Simulation summary

gaseous Si(SH)2, name: bis(sulfanyl)silicon | ωB97X-D3(BJ) | zero point energy (ZPE) 0.560 eV | minimum harmonic frequency ω_min 182 cm^-1 | max. harmonic vib. freq. 2754 cm^-1
amorphous SiO2 surface bearing 4.1 OH groups per nm², pyridine adsorbed, surface cell area 1.45 nm² | r²SCAN+rVV10 (remark: one patch of a glass that a learned potential made; the slab has a lower form) | μ_cell(after adsorption) − μ_cell(before adsorption), positive for the positive end outward 0.06 e Å | zero-point energy correction to the adsorption energy 0.03 eV | entropy change on adsorption (harmonic approximation, 250 °C, 1 bar) -164 J/(mol K)